{"compound": "Nb3Cr", "space_group": "Fm-3m", "system": "(110) surface, 6.7 Å film", "method": "r2SCAN", "remark": "doubtful", "electronic density of states near the Fermi level (within about 0.2 eV) [states/eV per atom]": 1.281}
{"compound": "PdTe4Ti", "space_group": "P-3m1, no. 164", "method": "HSEsol", "electronic density of states near the Fermi level (within about 0.4 eV) [states/eV per atom]": 0.425}